Calculated properties

* pristine Mo(110), reaction MoOF4 → MoOF4* (between the inhibitors) at a full inhibitor layer of butanethiol (bound by BuSH → C4H9S* + ½ H2; 5.9 per nm²), less one molecule per cell,, lateral cell area 1.54 nm², under 10 Pa of gas: transition-state theory on optB88-vdW//r2SCAN+rVV10 (remark: not checked against measurements; from a constrained structure, not a true saddle; the adsorbed precursor is ionized, so this holds only at about one per cell; the inhibitors move aside, over an unknown barrier; the top may be a constrained point on the way into the layer; with estimated vibrations) log10 of the rate constant of the reaction from the adsorbed state in s⁻¹ (400 °C) 10.1
* amorphous SiO2 film surface with an areal OH density of 4.1/nm², reaction [CHO2]* + HfCl4 → Cl* + [CHO2]HfCl3 at a full inhibitor layer of HCOOH (bound by HCOOH + OH* → CHO2* + H2O; 4.1 per nm²), less one molecule per cell,, lateral cell area 1.45 nm², under 10 Pa of gas: transition-state theory on ωB97M-V//r2SCAN+rVV10 (remark: not checked against measurements; an unconfirmed saddle; one patch of a glass that a learned potential made; the slab has a lower form; with estimated vibrations) log10 of the rate constant of the reaction from the adsorbed state in s⁻¹ (250 °C) 5.3
* amorphous Al2O3 film surface with an areal OH density of 7.2/nm², reaction Mo(CO)6 → Mo(CO)5* + CO at a full inhibitor layer of pivalic acid (bound by tBuCOOH + OH* → C5H9O2* + H2O; 3.6 per nm²), less one molecule per cell,, lateral cell area 1.11 nm², under 10 Pa of gas: transition-state theory on optB88-vdW//r2SCAN+rVV10 (remark: not checked against measurements; one patch of a glass that a learned potential made; the slab has a lower form; with estimated vibrations) log10 of the rate constant of the reaction from the adsorbed state in s⁻¹ (250 °C) -6.4
* pristine W(110), reaction Hf(OtBu)4 → C16H35HfO4* + H* (by C-H scission; Hf(OtBu)4 = tetrakis(tert-butoxo)hafnium) at a full inhibitor layer of butylphosphonic acid (bound by BuPO3H2 → PC4H10O3* + ½ H2; 5.4 per nm²), less one molecule per cell,, lateral cell area 1.48 nm², under 10 Pa of gas: transition-state theory on optB88-vdW//r2SCAN+rVV10 (remark: not checked against measurements; from a constrained structure, not a true saddle; the reference layer relaxed to a lower form; with estimated vibrations) log10 of the rate constant of the reaction from the adsorbed state in s⁻¹ (250 °C) -35.0
* amorphous WO3 with 4.1 OH/nm² (model of the native oxide on W), reaction OH* + aniline → NHPh* + H2O, lateral cell area 1.46 nm², under 10 Pa of gas: transition-state theory on rev-vdW-DF2//r2SCAN+rVV10 (remark: this method missed its lab check on sticking probabilities; an upper limit; from a constrained structure, not a true saddle; one patch of a glass that a learned potential made; with estimated vibrations) log10 of the rate constant of the reaction from the adsorbed state in s⁻¹ (250 °C) -3.9
* w-CoO(0001) with a bridging OH density of 5.7 × 10¹⁴ cm⁻² (Co native oxide model), reaction O-H* + HfCp(OMe)3 → O-Hf(OMe)3* + CpH (HfCp(OMe)3 = (cyclopentadienyl)trimethoxohafnium), lateral cell area 1.40 nm², under 10 Pa of gas: transition-state theory on optB88-vdW//r2SCAN+rVV10 (remark: r2SCAN+rVV10 missed its lab check on sticking probabilities; includes a rearrangement of the surface; other bonds change too; this method nearly closes the oxide's gap; with estimated vibrations) log10 of the rate constant of the reaction from the adsorbed state in s⁻¹ (250 °C) 9.0
* pristine Ru(0001), reaction [C4H9S]* + Ru(EtCp)(NC4H4) → EtCp* + [C4H9S]Ru(NC4H4) (Ru(EtCp)(NC4H4) = (ethylcyclopentadienyl)(pyrrolyl)ruthenium) at a full inhibitor layer of butanethiol (bound by BuSH → C4H9S* + ½ H2; 5.7 per nm²), lateral cell area 1.57 nm², under 10 Pa of gas: transition-state theory on optB88-vdW//r2SCAN+rVV10 (remark: not checked against measurements; a structure isn't fully relaxed; an inhibitor lifts off the surface, over an unknown barrier; from a constrained structure, not a true saddle; its electronic state is in doubt; with estimated vibrations) log10 of the rate constant of the reaction from the adsorbed state in s⁻¹ (250 °C) -44.7
* amorphous HfO2 film surface with an areal OH density of 6.7/nm², reaction HfCl4 → HfCl3* + Cl* at a full inhibitor layer of benzenethiol (bound by PhSH + OH* → C6H5S* + H2O; 4.2 per nm²), less one molecule per cell,, lateral cell area 1.19 nm², under 10 Pa of gas: transition-state theory on ωB97M-V//r2SCAN+rVV10 (remark: not checked against measurements; one patch of a glass that a learned potential made; the top may be a constrained point on the way into the layer; with estimated vibrations) log10 of the rate constant of the reaction from the adsorbed state in s⁻¹ (250 °C) 4.1
* Cu2O(100) surface bearing 5.6 bridging OH groups per nm², representing the native oxide of copper, reaction O-H* + MoCl5 → O-MoCl4* + HCl at a full inhibitor layer of ethanol (bound by EtOH + OH* → C2H5O* + H2O; 5.6 per nm²), less one molecule per cell,, lateral cell area 1.43 nm², under 10 Pa of gas: transition-state theory on optB88-vdW//r2SCAN+rVV10 (remark: not checked against measurements; an unconfirmed saddle; with estimated vibrations) log10 of the rate constant of the reaction from the adsorbed state in s⁻¹ (400 °C) 7.3
* non-crystalline Si3N4 with 4.3 surface NH2 and 4.3 surface NH per square nanometer, reaction [CHO2]* + Ru(EtCp)2 → EtCp* + [CHO2]Ru(EtCp) (Ru(EtCp)2 = bis(ethylcyclopentadienyl)ruthenium) at a full inhibitor layer of HCOOH (bound by HCOOH + NH2* → CHO2* + NH3; 4.3 per nm²), less one molecule per cell,, lateral cell area 1.16 nm², under 10 Pa of gas: transition-state theory on HSE06-D3(BJ)//r2SCAN+rVV10 (remark: not checked against measurements; a higher saddle may lie on the way; crowded by its periodic images; from a constrained structure, not a true saddle; its edge-sharing tetrahedra may be unusually reactive; one patch of a glass that a learned potential made; the slab has a lower form; with estimated vibrations) log10 of the rate constant of the reaction from the adsorbed state in s⁻¹ (250 °C) -29.1
* pristine Pt(111), reaction Hf(OtBu)4 → Hf(OtBu)3* + OtBu* (Hf(OtBu)4 = tetrakis(tert-butoxo)hafnium), lateral cell area 1.67 nm², under 10 Pa of gas: transition-state theory on optB88-vdW//r2SCAN+rVV10 (remark: r2SCAN+rVV10 missed its lab check on sticking probabilities; its electronic state is in doubt; the saddle may be that of another motion; with estimated vibrations) log10 of the rate constant of the reaction from the adsorbed state in s⁻¹ (250 °C) 5.9
* hydroxylated monoclinic ZrO2(-111), with 4.5 bridging OH per nm², reaction BuSH → SBu* + H* (by S-H scission; BuSH = butanethiol), 1.33 nm² cell, gas at 10 Pa: transition-state theory on ωB97M-V//r2SCAN+rVV10 (remark: r2SCAN+rVV10 missed its lab check on sticking probabilities; includes a rearrangement of the surface) log10 of the rate constant of the reaction from the adsorbed state in s⁻¹ (250 °C) 11.0
* pristine Cu(111), reaction HfCp(NMe2)3 → C11H22HfN3* + H* (by C-H scission; HfCp(NMe2)3 = (cyclopentadienyl)tris(dimethylamido)hafnium) at a full inhibitor layer of butanethiol (bound by BuSH → C4H9S* + ½ H2; 6.1 per nm²), lateral cell area 1.48 nm², under 10 Pa of gas: transition-state theory on rev-vdW-DF2//r2SCAN+rVV10 (remark: not checked against measurements; a surface atom is drawn up, over an unknown barrier; from a constrained structure, not a true saddle; with estimated vibrations) log10 of the rate constant of the reaction from the adsorbed state in s⁻¹ (250 °C) -27.9
* amorphous Ta2O5 with 4.7 OH per nm², reaction [C4H9S]* + Ru(tmm)(CO)3 → [C4H9S]Ru(tmm)(CO)2* + CO (Ru(tmm)(CO)3 = tricarbonyl(trimethylenemethane)ruthenium) at a full inhibitor layer of butanethiol (bound by BuSH + OH* → C4H9S* + H2O; 3.1 per nm²), less one molecule per cell,, 1.27 nm² cell, gas at 10 Pa: transition-state theory on rev-vdW-DF2//r2SCAN+rVV10 (remark: not checked against measurements; an unconfirmed saddle; one patch of a glass that a learned potential made; the slab has a lower form; with estimated vibrations) log10 of the rate constant of the reaction from the adsorbed state in s⁻¹ (250 °C) -6.8
* amorphous TiO2 with 4.1 OH per nm², carrying the product of O-H* + Ru(PhEt)(Et-chd) → O-Ru(PhEt)(Et-chd·H)*, reaction Ru(PhEt)(Et-chd·H)* + H2 → RuH(PhEt)* + Et-chd·H2, 1.46 nm² cell, gas at 10 Pa: transition-state theory on HSE06-D3(BJ)//r2SCAN+rVV10 (remark: not checked against measurements; a higher saddle may lie on the way; a lower path may exist; one patch of a glass that a learned potential made; the precursor's own reaction is doubtful; the saddle may be that of another motion; with estimated vibrations) log10 of the rate constant of the reaction from the adsorbed state in s⁻¹ (250 °C) -1.1
* Si(100)-(2×1), with one H on each dimer atom, reaction Si-H* + Ru(PhEt)(Et-chd) → Si-Ru(PhEt)(Et-chd·H)* (Ru(PhEt)(Et-chd) = (1-ethyl-1,4-cyclohexadiene)(ethylbenzene)ruthenium), 1.18 nm² cell, gas at 10 Pa: transition-state theory on optB88-vdW//r2SCAN+rVV10 (remark: r2SCAN+rVV10 missed its lab check on sticking probabilities; a lower path may exist; crowded by its periodic images; with estimated vibrations) log10 of the rate constant of the reaction from the adsorbed state in s⁻¹ (250 °C) -2.9
* bare TiN(100) surface, reaction Mo(NMe2)4 → Mo(NMe2)3* + NMe2* (Mo(NMe2)4 = tetrakis(dimethylamido)molybdenum), lateral cell area 1.16 nm², under 10 Pa of gas: transition-state theory on rev-vdW-DF2//r2SCAN+rVV10 (remark: this method missed its lab check on sticking probabilities; a higher saddle may lie on the way; a structure isn't fully relaxed; crowded by its periodic images; the path was followed in a higher electronic state; with estimated vibrations) log10 of the rate constant of the reaction from the adsorbed state in s⁻¹ (250 °C) 5.7